crystal  space group  system  method  DOS within ~0.4 eV of E<sub>F</sub> [states/eV per atom]
C<sub>2</sub>Nb<sub>5</sub>  #2  neutral vacant niobium site (site 2 of 3), 28 atoms/cell  DFT (r2SCAN)  0.620